Crystal; Case; Method; Remark; Result
amorphous InGaZnO₄ with a low mass density of 4.75 g cm⁻³; "O atom (bonded to 1 In, 1 Ga and 1 Zn; 3.49 Å from the defect) at interstitial H (charge +1; as a hydroxyl; nearest metals Ga at 2.6 Å, In at 2.8 Å, Ga at 2.9 Å, Zn at 3.0 Å and Zn at 3.4 Å)"; DFT (r2SCAN); "such values missed their lab check; a learned potential made the glass"; "quadrupole coupling C_Q of ¹⁷O 4.77 MHz; field-gradient asymmetry η 0.52"
a-In–Ga–Zn–O with cation ratio In:Ga:Zn = 2:1:3; "O atom (bonded to 2 In and 1 Zn; to 2 In and 2 Zn without the defect; 3.67 Å from the defect) at interstitial H (charge -1; as H on metal; nearest metals Zn at 1.6 Å, Zn at 1.7 Å, In at 2.9 Å, In at 3.1 Å and Zn at 3.3 Å)"; DFT (r2SCAN); "such values missed their lab check; a learned potential made the glass; usually not the lowest form at this charge"; "quadrupole coupling C_Q of ¹⁷O -3.27 MHz; field-gradient asymmetry η 0.76"
amorphous In-Ga-Zn oxide (In:Ga:Zn = 2:1:1); O atom (bonded to 2 In and 1 Ga at 1.87 to 2.17 Å) (the lower in coupling of 2 such), defect-free, quenched sample 7; DFT (r2SCAN); "such values missed their lab check; a learned potential made the glass"; "quadrupole coupling C_Q of ¹⁷O 4.04 MHz; field-gradient asymmetry η 0.69"
a-In–Ga–Zn–O with cation ratio In:Ga:Zn = 1:3:2; O atom (bonded to 1 In, 1 Ga and 2 Zn at 1.94 to 2.19 Å) (the lower in coupling of 2 such), melt-quench model no. 3, without defects; HSE06 on r2SCAN geometries; "such values missed their lab check; a learned potential made the glass"; quadrupole coupling C_Q of ¹⁷O 1.47 MHz
a-In–Ga–Zn–O with cation ratio In:Ga:Zn = 3:2:1; O atom (bonded to 3 In and 1 Ga at 1.90 to 2.38 Å), melt-quench model no. 2, without defects; LAK on r2SCAN geometries; "such values missed their lab check; a learned potential made the glass"; quadrupole coupling C_Q of ¹⁷O -3.11 MHz
Ga₂O₃ in the amorphous phase; "O atom (bonded to 3 Ga; 2.41 Å from the defect) at an O vacancy holding two H (charge +2; as one H on metal and a hydroxyl; the missing O was bonded to 4 Ga; nearest metals Ga at 1.8 Å, Ga at 2.1 Å, Ga at 2.2 Å, Ga at 2.4 Å and Ga at 3.3 Å)"; HSE06 on r2SCAN geometries; "such values missed their lab check; a learned potential made the glass"; quadrupole coupling C_Q of ¹⁷O 5.57 MHz
a-In–Ga–Zn–O with cation ratio In:Ga:Zn = 3:1:1; O atom (bonded to 2 In and 1 Zn at 1.92 to 2.14 Å), melt-quench model no. 1, without defects; DFT (r2SCAN); "such values missed their lab check; a learned potential made the glass; the sign means little, as η is near 1"; "quadrupole coupling C_Q of ¹⁷O 4.65 MHz; field-gradient asymmetry η 0.97"
a-In–Ga–Zn–O with cation ratio In:Ga:Zn = 3:1:2; "O atom (bonded to 2 In, 1 Ga and 1 Zn; 2.67 Å from the defect) at interstitial H (charge -1; as H on metal; nearest metals Zn at 1.7 Å, Zn at 1.7 Å, In at 3.0 Å, In at 3.2 Å and Ga at 3.3 Å)"; DFT (r2SCAN); "such values missed their lab check; a learned potential made the glass; the structure isn't a minimum in HSE06; usually not the lowest form at this charge; includes a lasting rearrangement of the glass"; "quadrupole coupling C_Q of ¹⁷O 3.60 MHz; field-gradient asymmetry η 0.30"
amorphous In-Ga-Zn oxide (In:Ga:Zn = 1:1:4); "O atom (bonded to 1 Ga and 2 Zn; 2.91 Å from the defect) at interstitial H (charge +1; as a hydroxyl; nearest metals Ga at 2.5 Å, Zn at 2.5 Å, Zn at 2.5 Å, Zn at 2.6 Å and Zn at 2.9 Å)"; DFT (r2SCAN); "such values missed their lab check; a learned potential made the glass"; "quadrupole coupling C_Q of ¹⁷O 4.72 MHz; field-gradient asymmetry η 0.17"